Computed values

* SrCaNi2Zn (Imm2): HSE06 (remark: without LO-TO splitting) ω_max(Γ) 206 cm-1
* tetragonal Os₄Al₃Si (#123): PET-OMat-S (machine-learned potential) (remark: without LO-TO splitting) ω_max(Γ) 359 cm-1
* tetragonal Sc₄MoAl₃ (#139): PET-OMat-S (machine-learned potential) (remark: without LO-TO splitting) ω_max(Γ) 312 cm-1
* tetragonal Ag₂HgGeS₄ (#121), (001)-plane biaxial strain: -3%: LDA (remark: without LO-TO splitting) ω_max(Γ) 384 cm-1